{"compound": "gold on the hydrogen-passivated, 1-atomic-plane-thick silicon film on the (110) face of GaP", "method": "PBE", "ΦBn [eV]": 1.62, "base-10 logarithm of the density of mid-gap states [per eV and cm²]": 13.28, "work of separation W_sep [J/m^2]": 0.148, "index of interface behavior S": 0.20}
{"compound": "Pt/GaP(110) interface with an interlayer of 3 atomic layers of Si", "method": "PBE", "ΦBn [eV]": 1.52, "base-10 logarithm of the density of mid-gap states [per eV and cm²]": 13.61, "work of separation W_sep [J/m^2]": 2.12}
{"compound": "La-first Y3Si5/Si interface with 3/3 Sn in plane 1 and a doping concentration of 2 × 10²⁰ cm⁻³", "method": "PBE", "ΦBn [eV]": 0.0880, "work of separation W_sep [J/m^2]": 2.43, "energy depth of EF within the slab's own electronic bands [eV]": 0.00, "log10 of ρc for the p-type contact [Ω cm²]": -8.24}
{"compound": "Pt/GaAs(110) interface with an interlayer of 3 atomic layers of Si", "method": "PBE", "ΦBn [eV]": 0.898, "base-10 logarithm of the density of mid-gap states [per eV and cm²]": 13.21, "work of separation W_sep [J/m^2]": 2.31}
{"compound": "La on 2-plane MgS on GaP(110)", "method": "LDA", "ΦBn [eV]": 1.43, "base-10 logarithm of the density of mid-gap states [per eV and cm²]": 13.27, "work of separation W_sep [J/m^2]": 1.44, "index of interface behavior S": 0.26}
{"compound": "Ca/ZnS(2 ML)/Si(110)", "method": "LDA", "ΦBn [eV]": 0.634, "base-10 logarithm of the density of mid-gap states [per eV and cm²]": 13.50, "work of separation W_sep [J/m^2]": 1.19}
{"compound": "Al on H on 2-plane AlP on Si(110)", "method": "LDA", "ΦBn [eV]": 0.852, "base-10 logarithm of the density of mid-gap states [per eV and cm²]": 13.46, "work of separation W_sep [J/m^2]": 0.853}
{"compound": "Zn/InP(110) interface with an interlayer of 3 atomic layers of MgS", "method": "LDA", "ΦBn [eV]": 0.886, "work of separation W_sep [J/m^2]": 1.03}